Calculated properties

Within r²SCAN shifted to the HSE06 gap, CsNa<sub>2</sub>Cl<sub>3</sub>·2H<sub>2</sub>O (space group C2/c) is found to have a refractive index at long wavelengths of 1.57, an electronic permittivity of 2.47, a refractive index at 589 nm of 1.59, a birefringence at long wavelengths of 0.030, a birefringence at 589 nm of 0.032 and a Abbe number of 52.
Within r²SCAN+rVV10 shifted to the HSE06 gap, RbBaInP<sub>2</sub> (space group C2/m) is found to have a refractive index at long wavelengths of 2.82, an electronic permittivity of 7.94, a refractive index at 589 nm of 3.18, a birefringence at long wavelengths of 0.174, a birefringence at 589 nm of 0.296 and an onset of direct absorption at 1 per μm of 1.12 eV.
Within r²SCAN+rVV10 shifted to the HSE06 gap, K<sub>6</sub>AuCl<sub>5</sub> (space group C2/m) is found to have a refractive index at long wavelengths of 1.67, an electronic permittivity of 2.79, a refractive index at 589 nm of 1.71, a birefringence at long wavelengths of 0.001, a birefringence at 589 nm of 0.001 and a Abbe number of 23.
Within r²SCAN+rVV10 shifted to the HSE06 gap, Fr<sub>4</sub>H<sub>3</sub>F (space group Pm-3m) is found to have a refractive index at long wavelengths of 1.78, an electronic permittivity of 3.17, a refractive index at 589 nm of 1.85, an onset of direct absorption at 1 per μm of 2.78 eV, a calculated onset above band gap of 0.12 eV and an onset of direct absorption at 10 per μm of 3.84 eV.
mückeite (BiCuNiS<sub>3</sub>) was studied in r²SCAN shifted to the HSE06 gap, where its refractive index at long wavelengths equals 3.84, its electronic permittivity equals 14.8, its refractive index at 589 nm equals 4.28, its birefringence at long wavelengths equals 0.238, its birefringence at 589 nm equals 0.976 and its onset of direct absorption at 1 per μm equals 1.47 eV.
Within r²SCAN+U shifted to the HSE06 gap, MnZr(BO<sub>3</sub>)<sub>2</sub> (space group R-3) is found to have a refractive index at long wavelengths of 1.86, an electronic permittivity of 3.45, a refractive index at 589 nm of 1.89, a birefringence at long wavelengths of 0.062, a birefringence at 589 nm of 0.063 and a Abbe number of 40.
SiO<sub>2</sub> (space group C2/m) was studied in r²SCAN shifted to the HSE06 gap, where its refractive index at long wavelengths equals 1.36, its electronic permittivity equals 1.84, its refractive index at 589 nm equals 1.36, its birefringence at long wavelengths equals 0.001, its birefringence at 589 nm equals 0.001 and its Abbe number equals 87. Experiment gives SiO2 (amorphous, fused silica) a refractive index of 1.45 (visible). Experiment gives SiO2 (quartz, P3121) a size of the birefringence of 0.009 (approximate value). Experiment gives SiO2 (α-quartz, P3121) an electronic permittivity of 2.4.
Within r²SCAN+U shifted to the HSE06 gap, SrPaMo<sub>2</sub>O<sub>8</sub> (space group I-4) is found to have a refractive index at long wavelengths of 2.52, an electronic permittivity of 6.33, a refractive index at 589 nm of 2.51, a birefringence at long wavelengths of 0.103, a birefringence at 589 nm of 0.629 and an onset of direct absorption at 1 per μm of 1.42 eV.
Within r²SCAN shifted to the HSE06 gap, NaGdTiO<sub>4</sub> (space group Pbcm) is found to have a refractive index at long wavelengths of 2.00, an electronic permittivity of 3.99, a refractive index at 589 nm of 2.04, a birefringence at long wavelengths of 0.073, a birefringence at 589 nm of 0.071 and a Abbe number of 32.
PbSn<sub>3</sub>Br<sub>8</sub> (space group R-3m) was studied in r²SCAN+rVV10 shifted to the HSE06 gap, where its refractive index at long wavelengths equals 2.27, its electronic permittivity equals 5.17, its refractive index at 589 nm equals 2.41, its birefringence at long wavelengths equals 0.081, its birefringence at 589 nm equals 0.085 and its Abbe number equals 12.
Within r²SCAN+rVV10 shifted to the HSE06 gap, C<sub>19</sub>H<sub>13</sub>Br<sub>2</sub>N<sub>3</sub>O<sub>2</sub> (space group C2/c) is found to have a refractive index at long wavelengths of 1.85, an electronic permittivity of 3.41, a refractive index at 589 nm of 1.92, a birefringence at long wavelengths of 0.477, a birefringence at 589 nm of 0.566 and a Abbe number of 13.
InTi<sub>2</sub>I<sub>6</sub> (space group C2) was studied in r²SCAN+U+rVV10 shifted to the HSE06 gap, where its refractive index at long wavelengths equals 2.46, its electronic permittivity equals 6.05, its refractive index at 589 nm equals 2.35, its birefringence at long wavelengths equals 0.055, its birefringence at 589 nm equals 0.210 and its onset of direct absorption at 1 per μm equals 1.02 eV.
Within r²SCAN+U shifted to the HSE06 gap, Y2V2O7 (space group P-1) is found to have a refractive index at long wavelengths of 2.20, an electronic permittivity of 4.84, a refractive index at 589 nm of 2.07, a birefringence at long wavelengths of 0.604, a birefringence at 589 nm of 0.323 and an onset of direct absorption at 1 per μm of 1.71 eV.
Within r²SCAN+U shifted to the HSE06 gap, Mg<sub>3</sub>MnO<sub>4</sub> (space group Cmmm) is found to have a refractive index at long wavelengths of 1.79, an electronic permittivity of 3.21, a refractive index at 589 nm of 1.82, a birefringence at long wavelengths of 0.004, a birefringence at 589 nm of 0.005 and a Abbe number of 47.
Rb3KTl2F6 (space group C2/m) was studied in r²SCAN shifted to the HSE06 gap, where its refractive index at long wavelengths equals 1.64, its electronic permittivity equals 2.68, its refractive index at 589 nm equals 1.66, its birefringence at long wavelengths equals 0.009, its birefringence at 589 nm equals 0.011 and its Abbe number equals 33.
Within r²SCAN+rVV10 shifted to the HSE06 gap, LiAuIn<sub>2</sub>Te<sub>4</sub> (space group I-42m) is found to have a refractive index at long wavelengths of 2.98, an electronic permittivity of 8.88, a refractive index at 589 nm of 3.51, a birefringence at long wavelengths of 0.114, a birefringence at 589 nm of 0.134 and an onset of direct absorption at 1 per μm of 1.08 eV.
Within r²SCAN+rVV10 shifted to the HSE06 gap, C10H14CuO4 (space group P21/c) is found to have a refractive index at long wavelengths of 1.70, an electronic permittivity of 2.91, a refractive index at 589 nm of 1.74, a birefringence at long wavelengths of 0.191, a birefringence at 589 nm of 0.219 and a Abbe number of 28.
Sr2AuO2F (space group R-3m) was studied in r²SCAN shifted to the HSE06 gap, where its refractive index at long wavelengths equals 1.89, its electronic permittivity equals 3.58, its refractive index at 589 nm equals 1.95, its birefringence at long wavelengths equals 0.004, its birefringence at 589 nm equals 0.004 and its Abbe number equals 21.
Cs<sub>2</sub>Pb(SeO<sub>3</sub>)<sub>2</sub> (space group R-3m) was studied in r²SCAN shifted to the HSE06 gap with spin–orbit coupling, where its refractive index at long wavelengths equals 1.86, its electronic permittivity equals 3.46, its refractive index at 589 nm equals 1.91, its birefringence at long wavelengths equals 0.116, its birefringence at 589 nm equals 0.127 and its Abbe number equals 27.
Within r²SCAN shifted to the HSE06 gap, CaY2O4 (space group Pnma) is found to have a refractive index at long wavelengths of 1.92, an electronic permittivity of 3.68, a refractive index at 589 nm of 1.95, a birefringence at long wavelengths of 0.032, a birefringence at 589 nm of 0.034 and a Abbe number of 44.
Within r²SCAN+rVV10 shifted to the HSE06 gap, Tl<sub>3</sub>Y<sub>2</sub>ScTe<sub>6</sub> (space group C2/m) is found to have a refractive index at long wavelengths of 3.03, an electronic permittivity of 9.19, a refractive index at 589 nm of 3.57, a birefringence at long wavelengths of 0.096, a birefringence at 589 nm of 0.080 and an onset of direct absorption at 1 per μm of 2.04 eV.
Within r²SCAN+U shifted to the HSE06 gap, Cr<sub>2</sub>PaMoO<sub>8</sub> (space group C2) is found to have a refractive index at long wavelengths of 2.48, an electronic permittivity of 6.17, a refractive index at 589 nm of 2.69, a birefringence at long wavelengths of 0.144, a birefringence at 589 nm of 0.145 and an onset of direct absorption at 1 per μm of 2.36 eV.
Within r²SCAN shifted to the HSE06 gap with spin–orbit coupling, anglesite (PbSO<sub>4</sub>) is found to have a refractive index at long wavelengths of 1.90, an electronic permittivity of 3.60, a refractive index at 589 nm of 1.93, a birefringence at long wavelengths of 0.028, a birefringence at 589 nm of 0.030 and a Abbe number of 38. When it is measured, the refractive index is 1.89 (anglesite, at 589 nm) and the size of the birefringence is 0.017 (anglesite, single crystal, at 589 nm).
Within r²SCAN shifted to the HSE06 gap, Cs<sub>2</sub>KRuO<sub>4</sub> (space group I-4) is found to have a refractive index at long wavelengths of 1.87, an electronic permittivity of 3.51, a refractive index at 589 nm of 1.99, a birefringence at long wavelengths of 0.117, a birefringence at 589 nm of 0.173 and an onset of direct absorption at 1 per μm of 2.44 eV.